harmonic transition-state theory on RPBE//rev-vdW-DF2 run on cyclo[CCH(O)CHCHCH]* + O* → cyclo[CCCH(O)CHCH]* + OH* on Ru(10-15) finished: common logarithm of the rate constant of the forward reaction in s⁻¹ per site, at 200 °C and unit coverages = -4.1, common logarithm of the rate constant of the forward reaction in s⁻¹ per site, at 300 °C and unit coverages = -1.1, common logarithm of the rate constant of the forward reaction in s⁻¹ per site, at 400 °C and unit coverages = 1.0, 300 °C reverse rate constant per site at unit coverages, log10(k/s⁻¹) = -0.7
harmonic transition-state theory on rev-vdW-DF2 run on reaction Mo((CH3)3CN)* → Mo(CH3C(CH2)(CH3)N)* + H* on Mo(110) (remark: this method missed its lab check on barriers; a bond is so stretched that an adsorbate may be little more than its pieces; a ligand is bound by another atom than usual; the barrier may be too low, as DFT didn't follow the whole path) finished: log10 of the forward rate coefficient in s⁻¹ at 200 °C = 5.7, log10 of the forward rate coefficient in s⁻¹ at 300 °C = 6.9, log10 of the forward rate coefficient in s⁻¹ at 400 °C = 7.8